compound; space group; functional; result
AgThNaAs2; P-3m1, trigonal; r²SCAN; ε_∞ (r2SCAN) 11.41
TiZrSc2Y2Ca2O12; Pc, monoclinic; r2SCAN, of the electrons alone, at long wavelengths; "birefringence magnitude 0.040; refr. index 2.125"